crystal, symmetry, case, theory, remark, result
16-formula-unit anatase TiO2 cell containing 2 Er_Ti and 1 oxygen vacancy (V_O), -, "most stable configuration found, fully relaxed cell, P1 symmetry", DD-PBE0 on r²SCAN+rVV10 geometries, not checked against measurements; the anatase cell is probably only metastable; 4f levels left out, theoretical band gap 3.81 eV
HfO2 in the monoclinic P21/c phase with cation-site fractions of 6.25% Gd and 6.25% Sc and a compensating O-site vacancy fraction of 3.12%, -, "fully relaxed Hf28Gd2Sc2O62 supercell, one special quasi-random structure", HSE06 on r²SCAN+rVV10 geometries, not checked against measurements; 4f levels left out, theoretical band gap (counting any defect levels) 5.50 eV
rocksalt-structured Al0.67Sc0.33N with substitutional Y at a cation fraction of 16.7%, -, "fully relaxed Al24Sc16Y8N48 supercell, one special quasi-random structure", HSE06 on r²SCAN+rVV10 geometries, this method missed its lab check, theoretical band gap (counting any defect levels) 1.82 eV
"GaN with dual cation substitution by Zn (25%) and Zr (25%) in the layered-hexagonal (h-BN-type) phase, layers held planar", -, "fully relaxed Ga24Zn12Zr12N48 supercell, one special quasi-random structure", HSE06 on r²SCAN+rVV10 geometries, this method missed its lab check, theoretical band gap (counting any defect levels) 2.17 eV
WCl5, C2/m, -, optB88-vdW//rev-vdW-DF2, open d shells are described poorly without a U; on a k-mesh that can miss the band edges, theoretical band gap 0.00 eV
"layered hexagonal GaN, held flat, with Zr substituted on 12.5% of cation sites and 4.17% of cation sites left vacant for charge compensation", -, "fully relaxed Ga40Zr6N48 supercell, one special quasi-random structure", HSE06 on r²SCAN+rVV10 geometries, this method missed its lab check, theoretical band gap (counting any defect levels) 2.74 eV
"P42/nmc tetragonal HfO2, Yb on 12.5% of cation sites, compensating O vacancies on 3.12% of O sites", -, "fully relaxed Hf28Yb4O62 supercell, one special quasi-random structure", PBEsol, "not checked against measurements; the tetragonal cell is distorted, and is tetragonal only on average; 4f levels left out", theoretical band gap (counting any defect levels) 4.24 eV
rutile TiO2 with 6 Ge for Ti in 8 formula units, -, "one quasi-random cell, stress-free, space group Imm2", DD-PBE0 on r²SCAN+rVV10 geometries, not checked against measurements, theoretical band gap 3.84 eV
"ZrO2, tetragonal, S.G. P42/nmc, 25% of cation sites occupied by Ce", -, "fully relaxed Zr24Ce8O64 supercell, one special quasi-random structure", r²SCAN, not checked against measurements, theoretical band gap (counting any defect levels) 2.40 eV
"Ga-doped layered hexagonal AlN (83.3% of cation sites, layers held flat)", -, "fully relaxed Ga40Al8N48 supercell, one special quasi-random structure", r²SCAN, the same calculation in HSE06 missed its lab check, theoretical band gap (counting any defect levels) 2.16 eV
P21/c monoclinic phase of Hf0.5Zr0.5O2 with Eu dopants at 18.8% of cation sites and charge-neutralizing O vacancies at 4.69% of sites, -, "fully relaxed Hf13Zr13Eu6O61 supercell, one special quasi-random structure", PBEsol, not checked against measurements; 4f levels left out, theoretical band gap (counting any defect levels) 3.71 eV
antipolar o-Hf0.25Zr0.75O2 (Pbca) with uncompensated V_O on 4.69% of O sites, -, "fully relaxed Zr24Hf8O61 supercell, one special quasi-random structure", HSE06 on r²SCAN+rVV10 geometries, not checked against measurements, theoretical band gap (counting any defect levels) 2.14 eV